We ran DD-r²SCANH with spin-orbit coupling on the magnesium cadmium zinc selenide MgCd2ZnSe4 [I-4, no. 82] and found that its excess of the least direct gap over the band gap by DD-r2SCANH is 0.00 eV. We ran r²SCAN, against HSE06's band edges on V on Ga's site in Sr5Ga6O14 [P21/c] and found that its defect's donor level, below the conduction-band bottom is 1.23 eV and its defect's deepest level, from the nearer band edge is 2.28 eV. When Pt15AgB16 [Cm] is calculated with LDA, the net magnetic moment is 0.00 μB/atom. We ran r²SCAN on ScNi3Zn9 [C2/m] and found that its volume is 13.7 Å³/atom. We ran the study of a defect (r²SCAN, against HSE06's band edges) on a S_i center in bismuth molybdenum oxide Bi14MoO24 [P1, no. 1] and found that its defect's formation energy in mid-gap, under the growth that favours it is 1.98 eV and its interstitial's formation energy in mid-gap, from its element is 1.05 eV. When LaCuIn5 [P4/mmm] is calculated with r²SCAN, the net magnetic moment is 0.00 μB/atom. When Ge2 Te3 [C2/m, no. 12] is calculated with HSE06, the calculated band gap is 1.63 eV. When the Ag2 Cd1 Si1 Te4(102) surface [I-42m, no. 121] is calculated with r²SCAN, the surface energy is 0.29 J/m2. When Ca16Zr15RuO48 [P-1] is calculated with r²SCAN0, the calculated band gap is 3.41 eV. When the lithium zinc molybdenum oxide Li2Zn2Mo3O12 [Pnma, no. 62] is calculated with r²SCAN+U, the calculated band gap is 3.50 eV. We ran r²SCAN on NiAs-type scandium monotelluride [P6_3/mmc, no. 194] and found that its density is 5.57 g/cm³, its cohesive energy is 4.48 eV/atom and its states at Fermi level is 0.686 per eV per atom. When ScTe (P63/mmc) is measured, the density is 5.65 g/cm³ (hexagonal, 298 K). We ran r²SCAN, quasi-harmonic to first order on the zirconium nitride Zr5N6 [C2/m, no. 12] and found that its mean linear thermal expansion at 300 K by r2SCAN is 7.9 10⁻⁶/K, its mean linear thermal expansion from 300 to 1000 K by r2SCAN is 9.1 10⁻⁶/K, its mean Grüneisen parameter at 300 K by r2SCAN is 2.00 and its thermal pressure coefficient at 300 K by r2SCAN is 5.05 MPa/K.